First-principles data

cluster of 5 Pd atoms on Ti(0001), minimum-energy surface-parallel geometry / DFT-PBEsol (remark: the program warned about an electronic state; the slab's magnetism may be an artefact) / shortest Pd-Pd bond length in the cluster: 2.74 Å / closest contact with a surface Ti atom: 2.41 Å / net Hirshfeld spin moment of the cluster: 0.0 Bohr magnetons / adhesion energy relative to the free cluster frozen in its supported geometry (positive = bound): 21.50 eV
dissociation of adsorbed CH3CH2CH2 into adsorbed CH3CH2CH and H on Rh(100) / harmonic transition-state theory on RPBE//rev-vdW-DF2 / 200 °C forward rate constant, log10(k/s⁻¹): 10.5 / 300 °C forward rate constant, log10(k/s⁻¹): 11.0 / 400 °C forward rate constant, log10(k/s⁻¹): 11.3 / lg(k_rev/s⁻¹) at 300 °C, site-normalised, unit coverages: 7.9
Pd2Si in P-62m, Fe2P structure, under uniaxial tensile stress along [0001] / DFT-r2SCAN / strain perpendicular to both the pulling direction and [2-1-10] at 1% axial extension: -0.4 % / strain perpendicular to both the pulling direction and [2-1-10] at 2.5% axial extension: -0.9 % / strain perpendicular to both the pulling direction and [2-1-10] at 5% axial extension: -1.8 % / strain perpendicular to both the pulling direction and [2-1-10] at 7.5% axial extension: -2.6 % / strain perpendicular to both the pulling direction and [2-1-10] at 10% axial extension: -3.3 %
a-InGaZnO (In:Ga:Zn = 10:1:1), In atom (bonded to 5 O; 3.96 Å from the defect) at an O vacancy (charge 0; the missing O was bonded to 3 In and 1 Zn; nearest metals In at 2.1 Å, In at 2.1 Å, Zn at 2.6 Å, In at 2.9 Å and Zn at 3.7 Å) / LAK on r2SCAN geometries (remark: such values missed their lab check, which had only other elements; a learned potential made the glass) / ¹¹⁵In quadrupole coupling C_Q (eQV_zz/h): 195 MHz
amorphous In-Zn oxide (In:Zn = 1:3), O atom (bonded to 1 In and 3 Zn; 2.85 Å from the defect) at an O vacancy with one H 3.7 Å away (charge -1; as H on metal; the missing O was bonded to 4 Zn; the metals nearest to the vacant site are Zn at 1.3 Å, Zn at 1.7 Å, Zn at 1.7 Å, Zn at 2.8 Å and In at 3.3 Å) / DFT-r2SCAN (remark: not checked against measurements; a learned potential made the glass; it may ionize in a larger cell; metals trap two of the electrons, and in HSE06 such forms are almost never as stable as charge +1; includes a lasting rearrangement of the glass; without the cell's charged background, about 0.2 eV higher per unit of positive charge; with the core hole its sign may differ) / initial-state chemical shift of the O 1s binding energy from its mean in the defect-free film: 0.07 eV / O 1s BE shift (initial state only, same atom, defective minus pristine): -0.10 eV
Si0.5Ge0.5(100)-(2×1):H surface (initially one H per dimer atom) with HF added at a coverage of 4.9 nm⁻², recoil ejection of SiF3 from the surface, kick along the outward normal to the group SiF3 as a whole, which has 1 Si-Ge bond to the surface and whose Si lies 1.44 Å below the highest atom, 1.22 nm² cell at 0 K, one trajectory after a recoil of 4.797 eV, the departing fragment being the kicked atoms with any ligands that hung on them, less any that have broken away / r2SCAN molecular dynamics (remark: may be off, as the trajectory didn't conserve energy well) / out-of-plane kinetic energy of the departing fragment at 16.3 fs: 4.58 eV / out-of-plane kinetic energy of the departing fragment at 31.3 fs: 4.06 eV / out-of-plane kinetic energy of the departing fragment at 49.3 fs: 3.29 eV / out-of-plane kinetic energy of the departing fragment at 68.8 fs: 2.44 eV / out-of-plane kinetic energy of the departing fragment at 92.8 fs: 1.55 eV / out-of-plane kinetic energy of the departing fragment at 124.3 fs: 0.69 eV
decomposition of adsorbed SiH(CH3)3 to adsorbed SiH(CH3)2 and adsorbed CH3 on Mo(110) with 10.7 preadsorbed O atoms per nm², supercell area of 1.12 nm² / optB88-vdW//rev-vdW-DF2 (remark: the same calculation in rev-vdW-DF2 missed its lab check on clean surfaces' barriers; the layer has a lower arrangement that the search missed; a lower path, on which other bonds change too, may exist; the clean surface's value is doubtful; further bonds break past the saddle) / ETS(covered) − ETS(clean), both relative to the gas phase: 0.26 eV
Li-substituted polar orthorhombic Hf0.5Zr0.5O2 with Li on 6.25% of cation sites and 4.69% of the O sites vacant to compensate it, stress-free, one Hf15Zr15Li2O61 SQS, monodomain, 1 = long axis, 3 = polarization direction with fluorite as the nonpolar reference / r2SCAN+rVV10 (remark: not checked against measurements; the polar phase is strongly distorted) / stress-form piezoelectric constant (e31): 3.67 C/m² / stress-form piezoelectric constant (e32): -1.22 C/m² / stress-form piezoelectric constant (e15): 0.26 C/m² / stress-form piezoelectric constant (e24): 0.93 C/m²
GaN in P6_3mc, primary Ga recoil, wurtzite phase, recoil atom with 4 N bonds, 192-atom simulation cell, 0 K, recoil direction [-0.7 1 -0.3 0.12] at 50° to a bonded neighbour, trajectory missing the Ga atom 3.1 Å ahead by 0.8 Å, one trajectory, 35.7 eV recoil / r2SCAN molecular dynamics / time at which the potential energy reaches its maximum: 110.1 fs / distance of the primary knock-on atom (PKA) from its initial position when the potential energy is highest: 3.52 Å / minimum Ga–Ga distance reached in the cell: 1.66 Å / minimum Ga–N distance reached in the cell: 1.54 Å / minimum N–N distance reached in the cell: 2.25 Å
reaction Ir(CH2CHCHCH2)(Cp)* → Ir(CH2CHCCH2)(Cp)* + H* on Ir(211) precovered with 1.6 (Cp) per nm², supercell area of 1.82 nm² / r2SCAN+rVV10//rev-vdW-DF2 (remark: the same calculation in rev-vdW-DF2 missed its lab check on clean surfaces' barriers) / barrier height from the adsorbed reactant to the transition state: 0.90 eV / TS energy vs. gas-phase reactant: -3.40 eV
non-crystalline In-Ga oxide of metal composition In:Ga = 1:1, O atom (bonded to 2 In and 1 Ga at 1.82 to 2.09 Å), quenched structure 7, no defects / LAK on r2SCAN geometries (remark: such values missed their lab check; a learned potential made the glass) / ¹⁷O quadrupole coupling constant (C_Q): 4.13 MHz
β-Si3N4(0001) slab covered with 6.0 Cl/nm² and 6.0 NH/nm², etch step (*N)2(*NH)SiCl + HF(g) + H2O(g) → (*N)2(*NH)SiF + HCl(g) + H2O(g) (HF replacing Cl, with H2O as the proton's relay), cell area 1.50 nm² / HSE06-D3(BJ)//r2SCAN+rVV10 (remark: one edge is a state of the slab's back) / E_LUMO − E_vac of the slab (after the step, any gaseous product desorbed): -2.09 eV